Calculated properties

formula & space group & functional & remark & formation energy [eV/atom] \\
\hline
Sr4CaZn & P4/mmm, No. 123 & rev-vdW-DF2 & - & -0.07 \\
Ca3Ag2Zn2P4 & P-3m1 & r2SCAN & - & -0.82 \\
YZrPt2 & P4/mmm, No. 123 & AM05 & doubtful: it includes the strain energy of another functional's geometry & -1.02 \\
aluminium antimonate & Cmcm, No. 63 & RPA@r2SCAN & - & -2.09 \\